Computed values

When CdCl₆InNa (P3̄1c, trigonal) is calculated with r2SCAN, the r2SCAN E_g w/o SOC is 4.13 eV. When AsLa₄PtTe₂ (P2/m, monoclinic) is calculated with r²SCAN+rVV10 (remark: metallic, and in good metals electrons carry most of the heat), the K/G is 2.29, the longitudinal speed of sound is 3.71 km s⁻¹, the transverse elastic wave velocity v_t is 1.95 km s⁻¹, the average sound speed v_avg is 2.18 km s⁻¹, the Debye temperature T_D is 206 K and the minimum lattice thermal conductivity κ_min is 0.43 W/m·K. When BaSb2S4 (P21/c) is calculated with r²SCAN+rVV10, the band-gap shift per unit pressure is -74.4 meV/GPa, the computed ∂E_g/∂(ln V) is 2.47 eV and the bulk modulus under hydrostatic loading is 33.2 GPa. We ran r²SCAN+U shifted to the HSE06 gap on Ca₅Co₂O₁₂Sc₂ (C2, monoclinic) and found that its principal refractive index at 589 nm (axis inclined 28° to c) is 2.13, its index of refraction for b-polarized light (589 nm) is 2.20 and its real part of the refractive index at 589 nm with the electric field 33° off the a axis is 2.34.